Simulation summary

α-cristobalite SiO2(101) surface with a coverage of 4.9 Cl/nm², etch step (*O)3SiCl + HF(g) + H2O(g) → (*O)2SiClF + *OH + H2O(g) (HF breaking the Si-O back bond, with H2O as the proton's relay), supercell cross-section 1.63 nm² | rev-vdW-DF2//r²SCAN+rVV10 (remark: not checked against measurements; the product is barely a minimum) | reaction energy from separated reactants to adsorbed products: 0.29 eV